crystal; symmetry; case; functional; average outward relaxation of the first-neighbor shell around the defect [angstrom]; displacement d_max of the most displaced host atom [angstrom]
PtTi3Se6; R-3; neutral Pt-on-Se antisite defect (Pt_Se), 30-atom cell; r2SCAN meta-GGA; -0.033; 0.137
In4NiPd; Fmmm; neutral Pd monovacancy (V_Pd), 24-atom cell; r2SCAN meta-GGA; -0.059; 0.100
Sc4SbTe4; C2/m; neutral Te monovacancy (V_Te) (5-fold site), 27-atom cell; r2SCAN meta-GGA; 0.057; 0.081
spinel cadmium indium selenide; -; neutral Cd monovacancy (V_Cd), 28-atom cell; r2SCAN meta-GGA; -0.080; 0.092
AuNiPt4; P4/mmm; neutral Ni monovacancy (V_Ni), 24-atom cell; r2SCAN meta-GGA; -0.031; 0.050
Hf5Si4; P-31m; neutral Hf monovacancy (V_Hf) (8-fold site), 54-atom cell; r2SCAN meta-GGA; -0.006; 0.178
IrCuS2; P21/m; neutral Ir-on-S antisite defect (Ir_S) (site 2 of 2), 32-atom cell; DFT (PBEsol); 0.075; 0.241
Ba3NbCr2O9; P-3m1; neutral Cr vacancy, 30-atom cell; r2SCAN meta-GGA; 0.213; 0.315
YC2; C2/m; neutral C vacancy (next to 1 C), 24-atom cell; r2SCAN meta-GGA; -0.287; 0.319
AlCrHfC; P-6m2; neutral Hf monovacancy (V_Hf), 32-atom cell; r2SCAN meta-GGA; 0.028; 0.097
AlZnIr2; P4/mmm; neutral Al-on-Zn antisite defect (Al_Zn), 32-atom cell; r2SCAN meta-GGA; -0.022; 0.022
In3CuCa3Si2; P31m; neutral Si-on-In antisite defect (Si_In), 27-atom cell; r2SCAN meta-GGA; -0.058; 0.162